Calculated properties

According to PBEsol, Ca1 I1 N1 Sr1 (space group R$\bar{3}$m) has an elastic stiffness coefficient c$_{33}$ of 92.12 GPa, an elastic stiffness coefficient c$_{44}$ of 27.33 GPa, a Poisson's ratio (Voigt–Reuss–Hill average) of 0.248, a longitudinal sound velocity v$_{l}$ (polycrystalline) of 4.446 km/s, an aggregate shear-wave velocity V$_{S}$ of 2.574 km/s and a θ$_{D}$^el of 295.0 K. At the PBEsol level, Cu1 Mg1 Y1 (space group P$\bar{6}$2m) shows an elastic stiffness coefficient c$_{33}$ of 78.23 GPa, an elastic stiffness coefficient c$_{44}$ of 38.29 GPa, a Poisson's ratio (Voigt–Reuss–Hill average) of 0.340, a longitudinal sound velocity v$_{l}$ (polycrystalline) of 4.504 km/s, an aggregate shear-wave velocity V$_{S}$ of 2.217 km/s and a θ$_{D}$^el of 270.2 K.